{"formula": "AgAuBr2", "sg": "P3m1", "case": "at 2 GPa", "xc": "PBE+D3(BJ)", "a [Å]": 4.109, "unit-cell parameter c [Å]": 13.45, "volumetric mass density [g cm⁻³]": 7.847, "average nearest-neighbor distance ⟨dNN⟩ [Å]": 2.721, "minimum first-shell distance around Au [Å]": 2.761, "first-shell Au bond distance (max.) [Å]": 2.887}
{"formula": "AlBN₂", "sg": "Cm", "case": "ε_biax = +1% in the (001) plane", "xc": "DFT-PBE", "a [Å]": 11.51, "lattice parameter b [Å]": 2.702, "unit-cell parameter c [Å]": 4.894, "volumetric mass density [g cm⁻³]": 3.038, "average nearest-neighbor distance ⟨dNN⟩ [Å]": 1.596, "minimum first-shell distance around Al [Å]": 1.868}
{"formula": "intermetallic CoPt₂Ni", "sg": "Pmmm", "xc": "DFT-PBEsol", "a [Å]": 2.667, "lattice parameter b [Å]": 3.616, "unit-cell parameter c [Å]": 5.338, "volumetric mass density [g cm⁻³]": 16.38, "average nearest-neighbor distance ⟨dNN⟩ [Å]": 2.612, "minimum first-shell distance around Ni [Å]": 2.614}
{"formula": "SrSnS₃ (strontium tin sulfide)", "sg": "Amm2", "case": "1.5 GPa", "xc": "DFT-PBE", "a [Å]": 5.233, "lattice parameter b [Å]": 7.486, "unit-cell parameter c [Å]": 6.342, "volumetric mass density [g cm⁻³]": 4.044, "average nearest-neighbor distance ⟨dNN⟩ [Å]": 2.660, "minimum first-shell distance around Sn [Å]": 2.539}
{"formula": "Hf₂SSe₃", "sg": "P3m1", "case": "ε_biax = -1% in the (0001) plane", "xc": "PBE+D3(BJ)", "a [Å]": 3.655, "unit-cell parameter c [Å]": 12.06, "volumetric mass density [g cm⁻³]": 7.449, "average nearest-neighbor distance ⟨dNN⟩ [Å]": 2.619, "minimum first-shell distance around Hf [Å]": 2.537, "first-shell Hf bond distance (max.) [Å]": 2.670}
{"formula": "willemite-II Si₃N₄", "case": "10 GPa", "lab value": "Si3N4 (β, P63/m) at ambient pressure: density 3200 kg/m³", "xc": "DFT-PBE", "a [Å]": 6.408, "volumetric mass density [g cm⁻³]": 3.541, "average nearest-neighbor distance ⟨dNN⟩ [Å]": 1.735, "minimum first-shell distance around N [Å]": 1.735, "first-shell N bond distance (max.) [Å]": 1.735, "volumetric strain [%]": -3.641}
{"formula": "Ti₂VTa₂C₅ (titanium vanadium tantalum carbide)", "sg": "R3̄m", "case": "ε_biax = -0.75% in the (0001) plane", "xc": "DFT (r2SCAN)", "a [Å]": 3.059, "unit-cell parameter c [Å]": 37.72, "volumetric mass density [g cm⁻³]": 9.264, "average nearest-neighbor distance ⟨dNN⟩ [Å]": 2.160, "minimum first-shell distance around C [Å]": 2.117, "first-shell C bond distance (max.) [Å]": 2.201}
{"formula": "Li₂Fe₃TeO₈", "sg": "P6₃mc", "case": "ε_biax = +1.5% in the (0001) plane", "xc": "DFT-PBE", "a [Å]": 6.045, "unit-cell parameter c [Å]": 9.786, "volumetric mass density [g cm⁻³]": 4.687, "average nearest-neighbor distance ⟨dNN⟩ [Å]": 1.975, "minimum first-shell distance around O [Å]": 1.845, "first-shell O bond distance (max.) [Å]": 2.144}
{"formula": "intermetallic BaHfNi₄Al₆", "sg": "P6/mmm", "case": "-2% axial strain in the [11̄00] direction", "xc": "DFT-PBEsol", "a [Å]": 5.205, "unit-cell parameter c [Å]": 7.957, "volumetric mass density [g cm⁻³]": 6.247, "average nearest-neighbor distance ⟨dNN⟩ [Å]": 2.544, "minimum first-shell distance around Ni [Å]": 2.431, "first-shell Ni bond distance (max.) [Å]": 2.579}
{"formula": "Sn₃ZnO₄ (tin zinc oxide)", "sg": "Pmm2", "case": "ε_biax = -1.5% in the (001) plane", "xc": "PBE+D3(BJ)", "a [Å]": 3.760, "lattice parameter b [Å]": 7.656, "unit-cell parameter c [Å]": 4.710, "volumetric mass density [g cm⁻³]": 5.946, "average nearest-neighbor distance ⟨dNN⟩ [Å]": 2.114, "minimum first-shell distance around O [Å]": 1.985}
{"formula": "intermetallic Li₄Mg", "sg": "C2/m", "case": "ε_biax = +1.5% in the (001) plane", "xc": "DFT-PBEsol", "a [Å]": 14.17, "lattice parameter b [Å]": 5.005, "unit-cell parameter c [Å]": 2.963, "volumetric mass density [g cm⁻³]": 0.840, "average nearest-neighbor distance ⟨dNN⟩ [Å]": 2.888, "minimum first-shell distance around Li [Å]": 2.817}
{"formula": "intermetallic PtPdNi₂", "sg": "Cm", "case": "in the ferromagnetic phase", "xc": "DFT-PBEsol", "a [Å]": 8.790, "lattice parameter b [Å]": 2.678, "unit-cell parameter c [Å]": 4.439, "volumetric mass density [g cm⁻³]": 13.66, "average nearest-neighbor distance ⟨dNN⟩ [Å]": 2.530, "conventional unit cell angle β [degrees]": 103.0}
{"formula": "CdSnSSe", "sg": "P4/mmm", "case": "at 1 GPa", "xc": "DFT-PBE", "a [Å]": 4.096, "unit-cell parameter c [Å]": 5.663, "volumetric mass density [g cm⁻³]": 5.979, "average nearest-neighbor distance ⟨dNN⟩ [Å]": 2.832, "minimum first-shell distance around Sn [Å]": 2.832, "first-shell Sn bond distance (max.) [Å]": 2.897}
{"formula": "Pd", "lab value": "a = 3.89 Å (fcc, 298 K), density 12.03 g/cm³ (fcc, 298 K)", "xc": "DFT-PBE", "a [Å]": 3.945, "volumetric mass density [g cm⁻³]": 11.51, "average nearest-neighbor distance ⟨dNN⟩ [Å]": 2.789}
{"formula": "KCoSbO₄", "sg": "R3̄", "xc": "PBE+U", "a [Å]": 5.301, "unit-cell parameter c [Å]": 29.93}
{"formula": "Zn₄SSeTe₂", "sg": "P3m1", "xc": "DFT-PBE", "a [Å]": 4.170, "unit-cell parameter c [Å]": 13.63, "volumetric mass density [g cm⁻³]": 5.078, "average nearest-neighbor distance ⟨dNN⟩ [Å]": 2.507}
{"formula": "InAlBi2", "sg": "R-3m", "xc": "DFT-PBE", "a [Å]": 4.268, "unit-cell parameter c [Å]": 22.27, "volumetric mass density [g cm⁻³]": 7.939, "average nearest-neighbor distance ⟨dNN⟩ [Å]": 3.021, "minimum first-shell distance around Al [Å]": 2.952, "first-shell Al bond distance (max.) [Å]": 2.952}
{"formula": "WMo₃S₃Te₅", "sg": "Pm", "case": "ε_biax = +0.8% in the (001) plane", "xc": "rev-vdW-DF2", "a [Å]": 5.876, "lattice parameter b [Å]": 3.420, "unit-cell parameter c [Å]": 13.89, "volumetric mass density [g cm⁻³]": 7.178, "average nearest-neighbor distance ⟨dNN⟩ [Å]": 2.547, "minimum first-shell distance around Mo [Å]": 2.424}
{"formula": "Mg₃Al₂O₆ (magnesium aluminum oxide)", "sg": "R3m", "case": "4 GPa", "xc": "DFT-PBEsol", "a [Å]": 3.123, "unit-cell parameter c [Å]": 40.09, "volumetric mass density [g cm⁻³]": 3.278, "average nearest-neighbor distance ⟨dNN⟩ [Å]": 1.905, "minimum first-shell distance around Mg [Å]": 1.910, "first-shell Mg bond distance (max.) [Å]": 1.956}
{"formula": "Mg3ZnO4", "sg": "R3m", "xc": "DFT-PBE", "a [Å]": 3.007, "unit-cell parameter c [Å]": 60.24, "volumetric mass density [g cm⁻³]": 4.273, "average nearest-neighbor distance ⟨dNN⟩ [Å]": 2.131, "minimum first-shell distance around Zn [Å]": 2.152, "first-shell Zn bond distance (max.) [Å]": 2.162}
{"formula": "InGa2N3", "sg": "Cm", "case": "-2% biaxial strain in the (001) plane", "xc": "DFT-PBEsol", "a [Å]": 11.94, "lattice parameter b [Å]": 3.224, "unit-cell parameter c [Å]": 7.988, "volumetric mass density [g cm⁻³]": 6.630, "average nearest-neighbor distance ⟨dNN⟩ [Å]": 1.958, "minimum first-shell distance around In [Å]": 2.072}
{"formula": "InAlO₃ (indium aluminum oxide)", "sg": "P6₃/mmc", "case": "ε_biax = +0.5% in the (0001) plane", "xc": "DFT-PBEsol", "a [Å]": 3.272, "unit-cell parameter c [Å]": 11.85, "volumetric mass density [g cm⁻³]": 5.735, "average nearest-neighbor distance ⟨dNN⟩ [Å]": 1.941, "minimum first-shell distance around In [Å]": 2.178, "first-shell In bond distance (max.) [Å]": 2.178}
{"formula": "Cd₂AsCl", "sg": "P3m1", "case": "6 GPa", "xc": "DFT-PBEsol", "a [Å]": 4.490, "unit-cell parameter c [Å]": 5.418, "volumetric mass density [g cm⁻³]": 5.883, "average nearest-neighbor distance ⟨dNN⟩ [Å]": 2.593, "minimum first-shell distance around Cl [Å]": 2.593, "first-shell Cl bond distance (max.) [Å]": 2.709}
{"formula": "Cs₂MnNiI₆ (cesium manganese nickel iodide)", "sg": "P3̄m1", "case": "-1.2% axial strain in the [11̄00] direction", "xc": "DFT-PBE", "a [Å]": 8.216, "unit-cell parameter c [Å]": 6.887, "volumetric mass density [g cm⁻³]": 4.668, "average nearest-neighbor distance ⟨dNN⟩ [Å]": 3.062, "minimum first-shell distance around Mn [Å]": 2.875, "first-shell Mn bond distance (max.) [Å]": 2.883}